First-principles data

Formula, Symmetry, Functional, K0 [GPa]
Sc6IrCo5, "Cmmm, #65", SevenNet-0 (machine-learned potential), 149
Mg4ZnS4Se, "R3m, #160", SevenNet-0 (machine-learned potential), 54
As2S2Se, "R-3m, #166", PET-OMat-S+D3(BJ) (machine-learned potential), 32
BeLi2SiTe4, "I-42m, #121", MACE-MPA-0 (machine-learned potential), 31
Co6BSnPb, "P4/nmm, #129", SevenNet-l3i5 (machine-learned potential), 148
SbNO, "I2_12_12_1, #24", LDA, 22
TiV2AlC2, "P6_3/mmc, #194", MACE-MPA-0 (machine-learned potential), 211
Pd3NiGe4, "Pm, #6", MACE-MPA-0 (machine-learned potential), 115